Compound, Symmetry, Theory, Result, observed
LiAgCl2, Pmn21, DFT (r2SCAN), density 3.32 g/cc; formation energy ΔEcp relative to the most competing phases 25 meV/atom; E_coh 3.09 eV per atom, -
Rb2KZn2F7, "I4/mmm, No. 139", r2SCAN+rVV10, density 4.40 g/cc; formation energy ΔEcp relative to the most competing phases 0 meV/atom; E_coh 3.90 eV per atom, -
YRuSiH, P4/nmm, DFT (r2SCAN), density 6.09 g/cc; formation energy ΔEcp relative to the most competing phases 59 meV/atom; E_coh 5.20 eV per atom; DOS at EF 0.40 per eV per atom, -
CsCuS2, "Cmcm, No. 63", r2SCAN+rVV10, density 3.47 g/cc; formation energy ΔEcp relative to the most competing phases 103 meV/atom; E_coh 3.45 eV per atom, -
BaSrBe4N4, "P4/m, No. 83", DFT (r2SCAN), density 4.12 g/cc; formation energy ΔEcp relative to the most competing phases 28 meV/atom; E_coh 4.98 eV per atom, -
TiTaO4, "Cmmm, No. 65", r2SCAN+rVV10, density 7.28 g/cc; formation energy ΔEcp relative to the most competing phases 27 meV/atom; E_coh 7.28 eV per atom; DOS at EF 0.38 per eV per atom, -
CaNdAlO4, "I4mm, No. 107", DFT (r2SCAN), density 5.57 g/cc; formation energy ΔEcp relative to the most competing phases 13 meV/atom, "CaNdAlO4 (K2NiF4 type, I4/mmm): density 5.52 g/cm³"
LiScHf2N4, "I-4m2, No. 119", DFT (r2SCAN), density 8.63 g/cc; formation energy ΔEcp relative to the most competing phases 47 meV/atom; E_coh 6.51 eV per atom; DOS at EF 0.05 per eV per atom, -
KGaH3, "P-1, No. 2", r2SCAN+rVV10, density 2.08 g/cc; E_coh 2.44 eV per atom, -
ScZr3N4, "Pm-3m, No. 221", DFT (r2SCAN), density 6.55 g/cc; formation energy ΔEcp relative to the most competing phases 1 meV/atom; E_coh 7.06 eV per atom; DOS at EF 0.28 per eV per atom, -
PdGeSe, "Pmn21, No. 31", r2SCAN+rVV10, density 7.49 g/cc; E_coh 4.15 eV per atom; DOS at EF 0.15 per eV per atom, -
SrZnGeS4, I-4, DFT-PBEsol, density 3.63 g/cc, "SrZnGeS4 (orthorhombic, Fdd2): density 3.612 g/cm³ (X-ray density)"
Ti3InB, "Pm-3m, No. 221", DFT-PBEsol, density 5.68 g/cc; DOS at EF 0.73 per eV per atom, -
CaGeP2, I-42d, DFT (r2SCAN), density 3.14 g/cc; formation energy ΔEcp relative to the most competing phases 88 meV/atom; E_coh 3.82 eV per atom, -
Rb2PdTe2, "Immm, No. 71", r2SCAN+rVV10, density 5.12 g/cc; formation energy ΔEcp relative to the most competing phases -31 meV/atom; E_coh 3.16 eV per atom, -
CsGaTe2, "C2/c, No. 15", r2SCAN+rVV10, density 4.79 g/cc; formation energy ΔEcp relative to the most competing phases 30 meV/atom; E_coh 3.07 eV per atom, -
chalcopyrite CdSnAs2, I-42d, r2SCAN+rVV10, density 5.66 g/cc; formation energy ΔEcp relative to the most competing phases -52 meV/atom; E_coh 2.91 eV per atom; DOS at EF 0.00 per eV per atom, density 5.72 g/cm³ (chalcopyrite)
thallium indium disulfide-II, -, r2SCAN+rVV10, density 6.69 g/cc; formation energy ΔEcp relative to the most competing phases -27 meV/atom; E_coh 3.50 eV per atom, -
YBiSe, "P4/nmm, No. 129", rev-vdW-DF2, density 7.77 g/cc; DOS at EF 0.08 per eV per atom, -
aluminum oxybromide, "Pmmn, No. 59", r2SCAN+D4, density 4.12 g/cc; formation energy ΔEcp relative to the most competing phases 53 meV/atom, -
La2Cd3Sn3O12, "P1, No. 1", DFT (r2SCAN), density 7.29 g/cc; formation energy ΔEcp relative to the most competing phases 77 meV/atom; E_coh 4.89 eV per atom, -
Na16PdO7, "Fm-3m, No. 225", DFT (r2SCAN), density 2.68 g/cc; formation energy ΔEcp relative to the most competing phases 85 meV/atom; E_coh 2.83 eV per atom, -
I-copper tungsten sulfide, -, DFT (r2SCAN), density 5.01 g/cc; E_coh 4.41 eV per atom; DOS at EF 0.013 per eV per atom, -
Sr3CaTl2N2, Amm2, rev-vdW-DF2, density 6.13 g/cc; formation energy ΔEcp relative to the most competing phases 0 meV/atom; DOS at EF 0.43 per eV per atom, -